Simulation summary

Task: estimate the r2SCAN result for an In atom (bonded to 5 O and 1 H; to 6 O without the defect; 2.19 Å from the defect) at an O vacancy holding one H (charge +1; as H on metal; the missing O was bonded to 4 In; nearest metals In at 2.0 Å, In at 2.0 Å, In at 2.3 Å, In at 3.6 Å and In at 3.6 Å) in a-InGaZnO (In:Ga:Zn = 5:1:3) (remark: such values missed their lab check, which had only other elements; a learned potential made the glass).
Answer: QCC C_Q for In-115 338 MHz and EFG asymmetry parameter η 0.67

Q: What does LAK ΔSCF on r²SCAN geometries give for an O atom (neighbours Zn at 1.92 Å (which has 4 O), Zn at 1.92 Å (3 O), Zn at 1.99 Å (4 O), Zn at 2.08 Å (4 O)) in amorphous Ga-Zn oxide (Ga:Zn = 1:5) (defect-free, quenched sample 5) (remark: not checked against measurements; a learned potential made the glass)?
A: The O 1s core-level shift (CLS) from the mean O binding energy in the pristine film is -0.51 eV.

Task: estimate the harmonic transition-state theory on RPBE//rev-vdW-DF2 result for the reaction Mo(N(CH3)2)4* → Mo(N(CH3)2)3* + N(CH3)2* on Si-terminated tetragonal MoSi2(112) precovered with 1.2 N(CH3)2 per nm² (1.65 nm² cell) (remark: the saddle has no imaginary mode on a rigid slab; the barrier may be too low, as DFT didn't follow the whole path).
Answer: log10 of the forward rate constant in s⁻¹ at 200 °C 12.8, log10 of the forward rate constant in s⁻¹ at 300 °C 12.8, log10 of the forward rate constant in s⁻¹ at 400 °C 12.8, common logarithm of the rate constant of the back reaction in s⁻¹ per site, at 300 °C and unit coverages -12.3 and log10 of the probability of reaction per impinging gas molecule at 300 °C, provided the layer does not block it -10.1

Task: estimate the r²SCAN ΔSCF on r²SCAN+rVV10 geometries result for a surface O atom (bonded to H, and to Si of the adsorbate; accepting an H bond from O, donating an H bond to O; 0.8 Å below the adsorbate-free surface's top heavy atom) beside reacted SiH2 (turned into H3OSi (with OH from the slab, on O)) on amorphous HfO2 with 6.7 OH groups/nm² (coverage 0.84 per nm²) (remark: its lab check passed, but had no case like this; one small patch, and a learned potential made the glass; other products may be lower).
Answer: O 1s binding energy (referenced to the vacuum level of the adsorbate-free surface, calibrated to one measured line) 536.27 eV, O 1s CLS relative to the substrate component 1.92 eV, initial-state contribution to the O 1s core-level shift relative to the substrate peak 0.57 eV and O 1s core-level shift from the substrate line (final-state part only) 1.35 eV